Calculations on Ba2Y2O5 (C2/m) (-1.5% uniaxial strain along [100]) with PBEsol yield a static k value of 17.

Calculations on CsRbAl2S4 (C2) (-1% uniaxial strain along [010]) with PBEsol yield a static k value of 9.

Calculations on Cs2Pd2PtSe4 (Fmmm) with r²SCAN yield a static k value of 9.

With PBEsol, we obtain for LiZrRhSn (F-43m) a static k value of 29.

With r²SCAN, we obtain for Cs2NaInH6 (Fm-3m) a static k value of 10.

With PBEsol, we obtain for BaSb2Al2O7 (R32) (+2.4% uniaxial strain along [11-20]) a static k value of 9.

Calculations on Lu2S3 (Fddd) with r²SCAN yield a static k value of 15.

Calculations on Zn4InGaO7 (P63/mmc) with r²SCAN yield a static k value of 10.

Calculations on Ba2LaTaO6 (R-3) (-3% biaxial strain in the (0001) plane, other dimensions held) with r²SCAN+D3(BJ)-ATM yield a static k value of 38. In experiments on unstrained Ba(La0.5Ta0.5)O3 (alloy), the static permittivity is 27.1 (ceramic, at 8.7 GHz).

Calculations on SiN2 (Pa-3) (+2.4% biaxial strain in the (001) plane, other dimensions held) with r²SCAN yield a static k value of 12.

Calculations on Li2CdI4 (I-42m) with PBEsol yield a static k value of 6.

Calculations on Ba2SeH2 (I4/mmm) with r²SCAN yield a static k value of 13.

Calculations on Li6S2Se (I4/mmm) (+0.75% biaxial strain in the (001) plane) with PBEsol yield a static k value of 8.

Calculations on LiScSTe (P3m1) with PBEsol (remark: doubtful) yield a static k value of 16.

With r²SCAN, we obtain for MgHg2Be3S6 (Cm) a static k value of 11.

With r²SCAN, we obtain for GeAl2O4 (Ama2) a static k value of 7.

Calculations on Ba2Ca4SeS5 (C2/m) with PBEsol yield a static k value of 18.

With PBEsol, we obtain for Cd4S3Se (Cm) (remark: doubtful) a static k value of 10.

Calculations on Ba2InO3Cl (P4/nmm) with PBEsol yield a static k value of 25.

With PBEsol, we obtain for ZnMg3S3Se (R3m) (+1.5% biaxial strain in the (11-20) plane) a static k value of 8.

With PBEsol, we obtain for Ca2NI (P63/mmc) (+3% biaxial strain in the (10-10) plane, other dimensions held) a static k value of 17.

With PBEsol, we obtain for Sr2AlO3H (I4mm) (+3% biaxial strain in the (110) plane, other dimensions held) a static k value of 14.

With r²SCAN, we obtain for Y6MoO12 (R-3) (-1.5% uniaxial strain along [11-20]) a static k value of 26.

Calculations on CuGaC4N4 (P-43m) with PBEsol yield a static k value of 3.

Calculations on MgSbTe2Br (C2/m) with PBEsol yield a static k value of 25.

Calculations on cubic perovskite BaZrO3 with r²SCAN yield a static k value of 54. When it is measured, the static permittivity is 40 (ceramic, at 7 GHz).

With r²SCAN+D3(BJ)-ATM, we obtain for orthorhombic YInO3 a static k value of 36. In experiments on YInO3 (hexagonal, P63cm), the static permittivity is 10 (298 K, impedance analysis).

With r²SCAN, we obtain for Ag2UO4 (I4/mmm) a static k value of 30.

With r²SCAN, we obtain for BeInAlS4 (I-4) a static k value of 8.

With PBEsol, we obtain for MgLa2HfO6 (R-3) (on the lattice of MgLa2GeO6) (remark: doubtful: two programs disagree under PBEsol) a static k value of 33.

With PBEsol, we obtain for CaZnF4 (I41/a) a static k value of 13.

With PBEsol, we obtain for BaSnSeO6 (P312) a static k value of 11.